[rev-vdW-DF2] adsorbed Ni(CH2CHCH2)2 on NiSi(111) (mixed Ni/Si termination, Ni precoverage 7.8 nm⁻²), 1.16 nm² cell (remark: an adsorbed state may be short-lived): shortest bond from adsorbate Ni to surface Si = 2.21 Å, shortest bond from adsorbate Ni to surface Ni = 2.49 Å, shortest bond from adsorbate C to surface Ni = 1.98 Å, longest Ni-C bond length within the adsorbate = 2.23 Å, C-C bond length within the adsorbate = 1.44 Å